Computed values

Pd4Au3Ag2Cd3 (P-3m1) | PET-OMat-S (machine-learned potential) | elastic stiffness c11 173.9 GPa | elastic stiffness c12 93.19 GPa | elastic stiffness c13 69.46 GPa | elastic stiffness c33 188.9 GPa | elastic stiffness c44 15.71 GPa